Calculated properties

Formula	Case	Functional	Remark	Principal value of A(⁶⁹Ga) closest to zero [MHz]	⁶⁹Ga principal hyperfine coupling constant (second largest in magnitude) [MHz]	⁶⁹Ga principal hyperfine coupling constant (largest in magnitude) [MHz]
α-GaN	iron substitutional on gallium adjacent to the nitrogen self-interstitial, charge -1, spin 3/2, about Cs symmetry, nucleus: Ga with 4 N at 1.86 to 1.94 Å, 3.35 Å from the atom with the most spin, mean of 2 alike	HSE06	the isotropic part lacks core polarization	15.9	17.0	19.8
β-Ga₂O₃	carbon substitutional on oxygen adjacent to a carbon substitutional on oxygen, charge +1, spin 1/2, on the O site with 3 Ga at a mean 1.91 Å and the O site with 3 Ga at a mean 1.91 Å, about Ci symmetry, nucleus: Ga with 3 O at 1.81 to 1.87 Å and 1 C at 1.97 Å, 1.97 Å from the atom with the most spin, mean of 2 alike	HSE06	the isotropic part lacks core polarization	650	651	759